According to HSE, N on C's site next to a vacancy of C in 3C-SiC [F-43m] (3C polytype, charge 0, spin 1/2, about Cs symmetry, nucleus: C with 4 Si at 1.87 to 2.02 Å, 3.43 Å from the atom with the most spin, mean of 2 alike) has a smallest-magnitude principal value of the ¹³C hyperfine tensor of 36.5 MHz, a ¹³C hyperfine principal value A_2 (intermediate in magnitude) of 36.8 MHz, a largest-magnitude principal value of the ¹³C hyperfine tensor of 50.9 MHz and a core-polarization contribution to the ¹³C isotropic hyperfine coupling constant of -4.56 MHz. According to HSE, Cl on C's site in C [Fd-3m] (charge -2, spin 1/2, about Cs symmetry, nucleus: C with 4 C at 1.53 to 1.55 Å, 2.35 Å from the atom with the most spin) has a smallest-magnitude principal value of the ¹³C hyperfine tensor of 14.8 MHz, a ¹³C hyperfine principal value A_2 (intermediate in magnitude) of 15.5 MHz, a largest-magnitude principal value of the ¹³C hyperfine tensor of 18.8 MHz and a core-polarization contribution to the ¹³C isotropic hyperfine coupling constant of -0.52 MHz.